Calculated properties

## clean (-111)-oriented slab of monoclinic ZrO2, etch step *Zr + *OH + HF(g) → *Zr-F + H2O(g) (HF turning OH into H2O; once the site has reacted with 1 HF), surface area of 1.33 nm² per cell
r2SCAN+rVV10 results
remark: not checked against measurements; no saddle was found; the barrier from the intact adsorbed state is unknown
E_TS − E_IS: 0.00 eV
maximum energy climb along the path through desorption, from any state to a later one: 0.77 eV

## dissociation of isolated CoBr⁻ to the Co⁻ + Br limit
ωB97M-V//ωB97X-D3(BJ) results
remark: not checked against measurements; the double hybrid and the other functionals disagree; a ground state's spin is unsure
dissociation energy at 0 K: 3.94 eV

## 3-atom Co cluster on chlorinated monoclinic HfO2(-111), with 2.3 terminal Cl and 6.9 bridging Cl per nm², energetically lowest form found, including reactive binding to the surface
r2SCAN+rVV10 results
remark: it reacts with the surface, and a lower structure may well be missing
minimum Co-Co interatomic distance in the cluster: 2.31 Å
d_min(O_surf): 2.09 Å
q_B(cluster): 0.96 e
cluster net spin magnetic moment from Hirshfeld analysis: 5.2 μB
E_adh (vs. isolated cluster at its as-adsorbed geometry, positive if bound): 5.14 eV

## H-terminated Ge(110) except at the reaction site, reaction GeCl4(g) → GeCl3* + Cl* (dissociative adsorption) at two bonded surface atoms (bare Ge and bare Ge), A = 1.36 nm² per surface cell
RPBE//r2SCAN+rVV10 results
remark: not checked against measurements
E_ads of the unreacted molecule (negative = bound): 0.25 eV
energy of the product relative to the separated reactants: -0.94 eV

## amorphous MoO3 with 4.1 OH per nm² (a model of molybdenum's native oxide), (ethylcyclopentadienyl)(pyrrolyl)ruthenium adsorbed, 1.46 nm² cell
transition-state theory on HSE06-D3(BJ)//r2SCAN+rVV10 results
remark: not checked against measurements; one patch of a glass that a learned potential made
activation energy for molecular desorption from the Arrhenius equation at 250 °C: 1.24 eV
base-10 logarithm of the rate constant for desorption of the intact molecule in s⁻¹ at 150 °C: 3.4
base-10 logarithm of the rate constant for desorption of the intact molecule in s⁻¹ at 250 °C: 6.2
base-10 logarithm of the rate constant for desorption of the intact molecule in s⁻¹ at 350 °C: 8.2
base-10 logarithm of the rate constant for desorption of the intact molecule in s⁻¹ at 450 °C: 9.5

## gaseous RhMe⁻, doublet, anion of: methylrhodium
ωB97X-D3(BJ) results
zero-point energy: 0.916 eV
ω_min (harmonic): 505 cm⁻¹
ω_max (harmonic): 3021 cm⁻¹

## tetragonal (P42/nmc) HfO2 with La on 6.25% of the cation sites and Nb on 6.25% of the cation sites, clamped to the polar phase's (001) plane at 0% biaxial strain, in its own lowest orientation, one quasi-random Hf28La2Nb2O64 cell
LDA results
remark: the same calculation in r2SCAN+rVV10 missed its lab check
average low-frequency dielectric constant at constant strain: 63.4
clamped out-of-plane static dielectric constant with the c axis lying in the film plane: 70.2
lowest eigenvalue of the clamped static dielectric tensor: 21.0
intermediate principal low-frequency dielectric constant at constant strain, ionic plus electronic: 70.2
greatest principal value of the static relative permittivity tensor at zero strain change: 99.1

## amorphous Si3N4 film surface with NH2 and NH site densities of 4.3 and 4.3 nm⁻², respectively, reaction RuO4 → RuO4* (in which the surface's Si-N bond parts) at a full inhibitor layer of butylamine (bound by BuNH2 → C4H11N*; 1.7 per nm²), less one molecule per cell,, A = 1.16 nm² per cell
HSE06-D3(BJ)//r2SCAN+rVV10 results
remark: not checked against measurements; a lower path may exist; from a constrained structure, not a true saddle; its edge-sharing tetrahedra may be unusually reactive; one patch of a glass that a learned potential made; the slab has a lower form
ΔE_TS (vs. separated reactants): 0.94 eV
change in transition-state energy on inhibition, inhibited minus uninhibited, most favourable site on each surface: 0.38 eV

## amorphous InGaZnO4 of low density (5.24 g/cm³), O atom (bonded to 1 Ga and 3 Zn; 3.22 Å from the defect) at an O vacancy holding one H (charge -1; as H on metal; the missing O was bonded to 1 Ga and 2 Zn; nearest metals Zn at 1.3 Å, Zn at 1.6 Å, Ga at 1.7 Å, In at 3.1 Å and Zn at 3.5 Å)
HSE06 on r2SCAN geometries results
remark: such values missed their lab check; a learned potential made the glass; metals trap two of the electrons, and in HSE06 such forms are almost never as stable as charge +1; the sign means little, as η is near 1
C_Q(¹⁷O): -1.98 MHz

## rutile GeO2 (P42/mnm), Cl migration by the interstitial mechanism, path: the lowest for long-range travel along one line, charge +1
HSE06 results
remark: a rival form or path lies close; not checked against measurements
activation volume for migration (positive when the barrier increases with pressure): -2.7 Å^3
strain derivative of the migration barrier for biaxial strain in the (001) plane (tensile positive): 121 meV/%
minimum strain derivative of the migration barrier over orientations, uniaxial stress along [100] (tensile strain positive): -9 meV/%
maximum strain derivative of the migration barrier over orientations, uniaxial stress along [100] (tensile strain positive): 75 meV/%

## surface reaction between WO2Cl2* and BH2* giving WO2Cl* and BH2Cl* on tungsten (110)
rev-vdW-DF2 results
remark: this method puts whole depositions too far uphill; a pose with a barely broken bond is lower
reaction energy with each species adsorbed separately: 0.14 eV

## TiN(001)/a-HfO2/TiN(001) stack with 5.2 extra O atoms per nm², O atom (bonded to 3 Hf at 2.04 to 2.18 Å; 2.5 Å from the defect's centre; 4.4 Å into the amorphous HfO2 from the electrode's outer plane) at interstitial O (4.3 Å into the amorphous HfO2 from the electrode's outer plane) in a stack
r2SCAN results
remark: one small model of the interface; the stack has a lower, rebuilt form; includes a wider rearrangement of the stack; atoms move off their sites
Bader atomic charge Q_B(O) in the electronic ground state: -1.33 e
number of extra electrons on the core-ionised atom in bands within approximately 1 eV of the Fermi level: 0.00

## TiSi2 (Cmcm), F on Ti's site
LAK + defect scattering theory results
remark: not checked against measurements; a host atom left its site as it relaxed
average residual resistivity per at.% over crystal directions, dilute limit: 98.9 μΩ cm per at.%

## dissociative ionization of gaseous RuH(PF3)4 to RuH(PF3)3⁺ + PF3 + 2e⁻ by electron impact
B2GP-PLYP-D3(BJ)//ωB97X-D3(BJ) results
remark: not checked against measurements
thermodynamic threshold energy at 0 K: 9.29 eV

## Al at the coincidence interface of Ir(111) with N-terminated TiN(111), one solute atom per 1.02 nm², matched at 16:13 surface cells, rotated by 13.9°, TiN strained by 0.8% and 0.8%
r2SCAN results
remark: this method missed its lab check; an idealized interface, with no sites tried inside the TiN
change in ideal work of separation per segregant atom, Rice-Wang thermodynamic model, segregant on the TiN fracture surface (negative if embrittling): 0.63 eV
ΔW_sep (solute on the TiN fracture surface): 0.10 J m-2

## bare (101) surface of anatase TiO2, ordered monolayer of the sulfonic acid C6H6O3S (R-SO3H → RSO3* + H*, R = phenyl, H* on a surface anion), 5.17 × 10¹⁴ molecules/cm², 2 per cell
r2SCAN+rVV10 on rev-vdW-DF2 geometries results
remark: not checked against measurements
grafting energy per molecule from the vapour onto the ungrafted surface (favourable when negative): -1.68 eV